Ba2SrCl6 (space group P-62m, hexagonal)
functional: PBE+D4
hole mass (harmonic mean over directions): 1.300 m_e
highest zone-centre vibration of the computed cell: 227.2 cm⁻¹
energy of mixing from BaCl2 and SrCl2 in the P-62m structure: -6.378 meV/atom

HfPtS4 (space group P2/m, monoclinic)
functional: GLLB-SC
hole mass (harmonic mean over directions): 0.570 m_e

SnHfO3 (space group R-3)
functional: LDA
hole mass (harmonic mean over directions): 0.566 m_e

delta-GaSe (space group P63mc), sheet, 2 layers
functional: r2SCAN+D3(BJ)
hole mass (harmonic mean over directions): 2.902 m_e

Hg4ZnCdTe6 (space group C2)
functional: PBEsol
hole mass (harmonic mean over directions): 0.431 m_e
energy of mixing from Hg2ZnTe3 and Hg2CdTe3 in the C2 structure: 0.104 meV/atom

Cs2Ni2PdSe4 (space group C2/m, monoclinic)
functional: PBE
remark: doubtful
hole mass (harmonic mean over directions): 1.757 m_e

In2SeS (space group P63mc, hexagonal), free-standing 2D crystal, 3L
functional: r2SCAN
hole mass (harmonic mean over directions): 4.152 m_e

Cs3KP2O6F2 (space group Pmn21, orthorhombic)
functional: PBEsol
remark: doubtful
hole mass (harmonic mean over directions): 5.623 m_e

SnBiSbTe4 (space group R3m, rhombohedral)
functional: r2SCAN+rVV10
hole mass (harmonic mean over directions): 0.133 m_e

GeCSi4 (space group P-1, triclinic)
functional: r2SCAN
hole mass (harmonic mean over directions): 0.284 m_e

Na3AuO (space group Pm-3m, cubic)
functional: r2SCAN
hole mass (harmonic mean over directions): 0.755 m_e

Zr2Rh2BiSb (space group R3m)
functional: revPBE
hole mass (harmonic mean over directions): 0.408 m_e

Sr4Zr2SnPbO12 (space group P4/m, tetragonal)
functional: PBEsol
remark: doubtful
hole mass (harmonic mean over directions): 2.543 m_e

HfSSe (space group P3m1, trigonal), free-standing 2D crystal, 2L
functional: PBE+D3(BJ)
hole mass (harmonic mean over directions): 0.209 m_e

SrCaPt3O8 (space group R3m)
functional: PBE
hole mass (harmonic mean over directions): 2.714 m_e
energy of mixing from Ca2Pt3O8 and Sr2Pt3O8 in the R-3m structure: 4.939 meV/atom

MoO3-II
functional: vdW-DF-cx
remark: doubtful
hole mass (harmonic mean over directions): 1.693 m_e

GaAl2InO6 (space group R3, rhombohedral)
functional: LDA
hole mass (harmonic mean over directions): 1.760 m_e

Li8SiGeO8 (space group Amm2)
functional: PBEsol
remark: doubtful
hole mass (harmonic mean over directions): 2.864 m_e

Cd6S5Se (space group P1, triclinic)
functional: BLYP+D3
hole mass (harmonic mean over directions): 0.335 m_e

Hf3S4Se2 (space group Cm, monoclinic), free-standing 2D crystal, number of layers: 1
functional: r2SCAN
hole mass (harmonic mean over directions): 0.234 m_e

MnP2SnSe5S, free-standing 2D crystal
functional: LDA
hole mass (harmonic mean over directions): 0.803 m_e
largest spin moment on one atom: 3.986 μB

Mg2HfGeO6 (space group Cm, monoclinic)
functional: PBE
remark: doubtful
hole mass (harmonic mean over directions): 3.402 m_e

MgZn2S2Se (space group P3m1, trigonal)
functional: GLLB-SC
hole mass (harmonic mean over directions): 0.401 m_e

Ag3CuI4 (space group P-43m, cubic)
functional: PBE+D3
hole mass (harmonic mean over directions): 0.464 m_e
shear modulus (Hill average): 4.86 GPa
Young's modulus (Hill average): 13.89 GPa
elastic constant C11: 37.17 GPa
elastic constant C12: 31.16 GPa
elastic constant C44: 6.70 GPa